| Compound | System | Method | Remark | Shift of the vacuum level from the unmodified surface (against the potential deep in the slab) [eV] |
|---|---|---|---|---|
| surface of amorphous Al2O3, initially clean, with HF adsorbed at an areal density of 9.9 nm⁻² | lateral cell area of 1.11 nm² | rev-vdW-DF2//r2SCAN+rVV10 | a rebuilt layer, which a real surface needn't reach; one patch of a glass that a learned potential made; the slab may be too thin | 0.07 |
| clean p(2×2)-reconstructed Si(100) surface with asymmetric (buckled) dimers after uptake of 8.5 Cl atoms/nm² | lateral cell area of 1.18 nm² | r2SCAN+rVV10 | a rebuilt layer, which a real surface needn't reach; this method missed its lab check on level shifts | 0.61 |
| a rearranged form of fluorinated monoclinic HfO2(-111), with F, after replacing 3.1 O per nm² by 2 F each | 1.31 nm² cell | HSE06//r2SCAN+rVV10 | a rebuilt layer, which a real surface needn't reach | -0.20 |
| F-substituted α-cristobalite SiO2(101) (4.9 F/nm² before substitution, 1.2 O/nm² removed, 2 F added per O removed) | lateral cell area of 1.63 nm² | RPBE//r2SCAN+rVV10 | - | 0.06 |
| restructured fluorinated (10-10)-oriented wurtzite ZnO surface with F, after exchanging 4.5 × 10¹⁴ O atoms/cm² for 2 F apiece | lateral cell area of 1.34 nm² | rev-vdW-DF2//r2SCAN+rVV10 | a rebuilt layer, which a real surface needn't reach | -0.14 |
| SnO2(110) (rutile, initially clean) + 2.3 HCl(ads) per nm² | lateral cell area of 1.29 nm² | r2SCAN+rVV10 | sensitive to the slab's thickness | 0.02 |
| initially bare Si0.5Ge0.5(100), with buckled dimers (p(2×2)), after adsorbing 3.3 HF per nm² | lateral cell area of 1.23 nm² | r2SCAN+rVV10 | one random arrangement of the alloy; this method missed its lab check on level shifts | 0.38 |
| AlN(10-10), with one NH2 on each top Al and one H on each top N, after adsorbing 2.2 HCl per nm² | lateral cell area of 0.93 nm² | RPBE//r2SCAN+rVV10 | - | 1.22 |
| hydroxylated β-Ga2O3(010) slab with initial terminal and bridging OH densities of 5.8 and 5.8 nm⁻², respectively, and Br in place of 5.8 OH per nm² | lateral cell area of 1.37 nm² | RPBE//r2SCAN+rVV10 | - | 1.10 |
| initially bare bixbyite In2O3(111) surface after replacement of 1.7 O/nm² with F (2 F per O replaced) | lateral cell area of 1.78 nm² | r2SCAN+rVV10 | - | 0.42 |
| HCl/GaN(10-10) (3.0 molecules nm⁻² adsorbed on the clean surface) | lateral cell area of 0.99 nm² | r2SCAN+rVV10 | - | 1.10 |
| MoS2 nanosheet one layer thick, carrying 11.5 H adatoms per square nanometre | lateral cell area of 1.40 nm² | HSE06//r2SCAN+rVV10 | a rebuilt layer, which a real surface needn't reach | -0.41 |
| initially clean amorphous InGaZnO4 with 6.0 O atoms per nm² each replaced by 2 Cl | lateral cell area of 1.16 nm² | rev-vdW-DF2//r2SCAN+rVV10 | a rebuilt layer, which a real surface needn't reach; one patch of a glass that a learned potential made | 0.89 |